clean alpha-Al2O3 (0001), ordered monolayer of the thiol C11H24OS (R-SH → RS* + H*, R = 11-hydroxyundecyl, H* on a surface anion)
functional: rev-vdW-DF2
remark: not checked against measurements; a small difference, which magnifies errors
differential reaction energy per molecule from 2.56 to 3.41 molecules/nm² (negative = favorable): -2.6 eV
differential reaction energy per molecule from 3.41 to 5.11 molecules/nm² (negative = favorable): -2.3 eV

bare Cu(100), ordered monolayer of the phosphonic acid C18H39O3P (R-PO(OH)2 → RPO3H* + ½ H2, R = octadecyl)
functional: r2SCAN+rVV10 on rev-vdW-DF2 geometries
remark: not checked against measurements; a small difference, which magnifies errors
differential reaction energy per molecule from 3.94 to 4.51 molecules/nm² (negative = favorable): -4.5 eV

α-cristobalite SiO2(101) with 4.9 single silanols per nm², ordered monolayer of the silanetriol C12H28O3Si (O-H* + R-Si(OH)3 → O-Si(OH)2R* + H2O, R = dodecyl)
functional: r2SCAN+rVV10 on rev-vdW-DF2 geometries
remark: not checked against measurements; the silanes aren't cross-linked; a small difference, which magnifies errors
differential reaction energy per molecule from 2.45 to 4.90 molecules/nm² (negative = favorable): -1.7 eV

clean ruthenium (0001) surface, inhibitor layer of (dimethylamino)dimethyl(3,3,3-trifluoropropyl)silane (bound by SiMe2(C2H4CF3)(NMe2) → SiC7H15NF3* + ½ H2), 1.57 nm² cell
functional: RPBE//r2SCAN+rVV10
remark: r2SCAN+rVV10 missed its lab check on layers' densities and losses
ΔE per molecule added, θ = 0 → 0.6 nm⁻²: 0.81 eV
ΔE per molecule added, θ = 0.6 → 1.3 nm⁻²: 1.36 eV
ΔE per molecule added, θ = 1.3 → 1.9 nm⁻²: 1.77 eV
ΔE per molecule added, θ = 1.9 → 2.5 nm⁻²: 2.86 eV

bare Cu2O(111), ordered monolayer of the thiol C2H6S (R-SH → RS* + H*, R = ethyl, H* on a surface anion)
functional: BEEF-vdW on rev-vdW-DF2 geometries
remark: not checked against measurements; a non-stoichiometric surface may be more stable; a small difference, which magnifies errors; at one density or more, the molecules pull a cation off the surface, and may etch it; at one density or more, includes a rearrangement of the surface
differential reaction energy per molecule from 3.23 to 4.84 molecules/nm² (negative = favorable): -1.6 eV

clean TiN(100) surface, inhibitor layer of hexafluoroacetylacetone (enol) (bound by Hhfac → C5HO2F6* + ½ H2), 1.78 nm² cell
functional: optB88-vdW//r2SCAN+rVV10
remark: r2SCAN+rVV10 missed its lab check on layers' densities and losses; its electronic state is in doubt
ΔE per molecule added, θ = 0 → 0.6 nm⁻²: -3.01 eV
ΔE per molecule added, θ = 0.6 → 1.1 nm⁻²: -2.97 eV
ΔE per molecule added, θ = 1.1 → 1.7 nm⁻²: -2.96 eV
ΔE per molecule added, θ = 1.7 → 2.2 nm⁻²: -2.73 eV

amorphous HfO2 with 6.7 OH per nm², inhibitor layer of imidazole (bound by imidazole + OH* → C3H3N2* + H2O), 1.19 nm² cell
functional: optB88-vdW//r2SCAN+rVV10
remark: r2SCAN+rVV10 missed its lab check on layers' densities and losses; one patch of a glass that a learned potential made
ΔE per molecule added, θ = 0 → 0.8 nm⁻²: 0.05 eV
ΔE per molecule added, θ = 0.8 → 1.7 nm⁻²: 0.45 eV
ΔE per molecule added, θ = 1.7 → 2.5 nm⁻²: -0.08 eV

bare (001) surface of the monoclinic polymorph of WO3, ordered monolayer of the carboxylic acid C19H38O2 (R-COOH → RCOO* + H*, R = octadecyl, H* on a surface anion)
functional: optB88-vdW on rev-vdW-DF2 geometries
remark: not checked against measurements; a small difference, which magnifies errors; at one density or more, protons moved, so the layer isn't quite the equation's product
differential reaction energy per molecule from 1.84 to 3.69 molecules/nm² (negative = favorable): -3.7 eV

clean (101) facet of anatase-phase TiO2, ordered monolayer of the sulfonic acid C12H26O3S (R-SO3H → RSO3* + H*, R = dodecyl, H* on a surface anion)
functional: BEEF-vdW on rev-vdW-DF2 geometries
remark: not checked against measurements; a small difference, which magnifies errors
differential reaction energy per molecule from 2.58 to 3.45 molecules/nm² (negative = favorable): -1.8 eV
differential reaction energy per molecule from 3.45 to 5.17 molecules/nm² (negative = favorable): -0.8 eV

bare W(110), ordered monolayer of the phosphonic acid C2H7O3P (R-PO(OH)2 → RPO3H* + ½ H2, R = ethyl)
functional: optB88-vdW on rev-vdW-DF2 geometries
remark: not checked against measurements; a small difference, which magnifies errors
differential reaction energy per molecule from 3.54 to 4.04 molecules/nm² (negative = favorable): -2.8 eV
differential reaction energy per molecule from 4.04 to 4.72 molecules/nm² (negative = favorable): -3.9 eV

amorphous Si3N4 with 4.3×10¹⁴ cm⁻² NH2 and 4.3×10¹⁴ cm⁻² NH, inhibitor layer of 2,2,6,6-tetramethyl-3,5-heptanedione (enol) (bound by Hthd + NH2* → C11H19O2* + NH3), 1.16 nm² cell
functional: optB88-vdW//r2SCAN+rVV10
remark: r2SCAN+rVV10 missed its lab check on layers' densities and losses; one patch of a glass that a learned potential made; the slab has a lower form; this layer may not form
ΔE per molecule added, θ = 0 → 0.9 nm⁻²: -0.69 eV
ΔE per molecule added, θ = 0.9 → 1.7 nm⁻²: -0.84 eV
ΔE per molecule added, θ = 1.7 → 2.6 nm⁻²: 3.36 eV

clean molybdenum (110) surface, inhibitor layer of pentanenitrile (bound by BuCN → C5H8N* + ½ H2), 1.54 nm² cell
functional: r2SCAN+rVV10
remark: this method missed its lab check on layers' densities and losses
ΔE per molecule added, θ = 0 → 0.7 nm⁻²: -3.58 eV
ΔE per molecule added, θ = 0.7 → 1.3 nm⁻²: -3.59 eV
ΔE per molecule added, θ = 1.3 → 2 nm⁻²: -3.09 eV
ΔE per molecule added, θ = 2 → 2.6 nm⁻²: -2.11 eV
ΔE per molecule added, θ = 2.6 → 3.3 nm⁻²: -0.37 eV